Calculated properties

Q: What does r²SCAN give for Sr3PaO6 in R-3?
A: The electrons per atom (filled shells, Pa 6d) is 1.7, the band centre from the Fermi level (filled shells, Pa 6d) is -2.56 eV, the electrons per atom (filled shells, Pa 5f) is 1.6, the band centre from the Fermi level (filled shells, Pa 5f) is -1.42 eV, the electrons per atom (filled shells, O 2p) is 4.9 and the band centre from the Fermi level (filled shells, O 2p) is -1.52 eV.

Q: What does r²SCAN+rVV10 give for orthorhombic ORb4Se in Fddd?
A: The electrons per atom (filled shells, Rb 4p) is 6.0, the band centre from the valence band top (filled shells, Rb 4p) is -11.24 eV, the electrons per atom (filled shells, O 2p) is 5.4, the band centre from the valence band top (filled shells, O 2p) is -0.16 eV, the electrons per atom (filled shells, Se 4p) is 5.4 and the band centre from the valence band top (filled shells, Se 4p) is -0.97 eV.

Task: estimate the r²SCAN result for orthorhombic AuGaOY4 in Cmcm.
Answer: nearest neighbours (Y–O) 2.33 Å, nearest neighbours (Y–Au) 2.75 Å and nearest neighbours (Y–Ga) 2.88 Å

Q: What does r²SCAN give for rhombohedral AlB6Ba7O18 in R-3?
A: The hydrostatic bulk modulus is 67.7 GPa.

Q: What does r²SCAN+rVV10 give for monoclinic Se6TaZr2 in C2/m?
A: The reflectance (450 nm) is 24 %, the reflectance (550 nm) is 43 %, the reflectance (633 nm) is 47 % and the reflectance (650 nm) is 46 %.

Task: estimate the r²SCAN result for orthorhombic CuF4Zn in Cmmm.
Answer: electron mass (along c) 2.9 m_e, electron mass (along b) 4.9 m_e and electron mass (along a) 4.9 m_e

Q: What does r²SCAN give for tetragonal Cu4PdSb3Sr2 in P-4m2?
A: The bulk modulus is 75 GPa.

Q: What does r²SCAN give for orthorhombic Ag5GaMg6 in Cmmm?
A: The states at the Fermi level per eV per atom of its element (Ag 4d) is 0.026, the states at the Fermi level per eV per atom of its element (Ga 4s) is 0.077 and the states at the Fermi level per eV per atom of its element (Ga 4p) is 0.40.